Rh at a substitutional site in silicon (Si) (charge 0, spin 1/2, about C3v symmetry, nucleus: Si with 1 Rh at 2.30 Å and 3 Si at 2.35 to 2.39 Å, 3.9 Å from the atom with the most spin, mean of 3 alike) was studied in PBEsol on HSE06 geometries (remark: sensitive to the k-mesh), where its Voronoi spin population of the atom equals 0.037 electrons.